DFT-PBEsol run on HfS3 (hafnium trisulfide), 2D form finished: ionization potential (IP) = 5.88 eV
DFT-HSE06 run on ordered Si0.5Ge0.5 (space group Pmma), Si_{Ge}^0, cell size N_atoms = 32 finished: calculated widest band gap in the vicinity of the Fermi level = 0.964 eV, calculated energy gap between occupied and unoccupied states = 0.964 eV [observed: Si0.5Ge0.5 (alloy, amorphous): optical gap 1.45 eV (film, hydrogenated a-Si,Ge:H, about 50 at.% Ge, glow discharge, Tauc plot)]
DFT-PBEsol run on Zr4C3N (space group Pm-3m) finished: bulk modulus = 246 GPa
DFT-r2SCAN run on WTaTe4, 2D form finished: E_vac − EF = 4.99 eV
PBE+D3(BJ) run on SnZrS2Te2 (space group P3m1), Ta_{Zr}, on 1 of 4 sublattice sites finished: ΔE_sub = 2.08 eV
DFT-r2SCAN run on AlIn2P3(010) surface (space group Cc), slab thickness = 10.5 Å finished: ionization potential (IP) = 5.55 eV
PET-MAD-S 1.6 (machine-learned potential) run on In3BN4 (space group P-43m) finished: atomic volume = 12.4 Å³/atom
HSE06@PBE run on InTlGeCl3I3 (space group R3m) finished: calculated E_gap = 0.87 eV
PBEsol+U run on CrF3 (space group R-3c) finished: largest local magnetic moment (spin contribution) = 2.896 μ_B [observed: ordered moment 3 μB (rhombohedral VF3 type, for Cr, neutron diffraction)]
HSE06+D3(BJ) run on Cd2MgZnS3Te (space group Pm) finished: calculated widest band gap in the vicinity of the Fermi level = 2.067 eV, calculated energy gap between occupied and unoccupied states = 2.067 eV
PET-OMAD-S (machine-learned potential) run on RuTaN (space group P4/nmm), Vac_{Ru}^0, 24-atom supercell, elemental reference states finished: formation enthalpy = 1.23 eV
WC run on LuYLa2O6(11-20) surface (space group P3m1), slab thickness = 5.7 Å (remark: doubtful: it includes the strain energy of another functional's geometry) finished: surface energy = 1.34 J m⁻²
DFT-PBE run on pyrite-type nickel disulfide(001) surface (space group Pa-3), slab thickness = 8.3 Å finished: E_vac − EF = 4.94 eV
DFT (LDA) run on ordered Cd0.5Hg0.5S0.5Se0.5(11-20) surface (space group R3m), slab thickness = 8.4 Å finished: ionization potential (IP) = 5.75 eV
DFT-PBE run on chalcopyrite magnesium silicon nitride(110) surface, slab thickness = 9.8 Å finished: conduction band minimum below the vacuum level = 2.73 eV
DFT-PBEsol run on GaAs (gallium arsenide), Vac_{Ga}^0, cell size N_atoms = 32 (remark: doubtful: the moment doesn't fit the electron count, so bands are partly filled on this k-mesh) finished: net spin magnetisation per cell = 1.649 μ_B, largest local magnetic moment (spin contribution) = 0.085 μ_B
GFN1-xTB (tight binding) run on Si (silicon) (space group I41/amd), Vac_{Si}^0, (001) biaxial strain ε = +1%, 32-atom cell, relative to the pure elements finished: formation enthalpy = 2.36 eV [observed: Si (Fd-3m): vacancy formation energy 3.6 eV (EPR)]
DFT (LDA) run on Pb3Y (space group Pm-3m) finished: ⟨vF⟩ = 5.787 10⁵ m/s
DFT-PBEsol run on Ga5Mo2(100) surface (space group P4/mbm), slab thickness = 4.6 Å finished: E_vac − EF = 4.35 eV
DFT-HSE06 run on Zn4S3Se (space group P3m1), (11-20) surface, 9.6 Å film finished: calculated Eg (direct) = 3.473 eV
PBEsol+D3(BJ) run on GeSSe (space group P3m1), 2D form, 3-layer slab (remark: doubtful) finished: E_vac − EF = 5.99 eV
TPSS run on Sr5SbP2O12 (space group P2/m) (remark: doubtful: it includes the strain energy of another functional's geometry) finished: formation enthalpy = -2.39 eV per atom
DFT-PBEsol run on WSiC2 (space group P63mc), (11-20) surface, 7.7 Å film finished: N(E) within ~0.2 eV of EF = 0.484 states/eV per atom
MACE-MPA-0 (machine-learned potential) run on TiMg2GeO6 (space group R3), Mg_{Ge}^0, 40-atom supercell, elemental reference states finished: formation enthalpy = 0.95 eV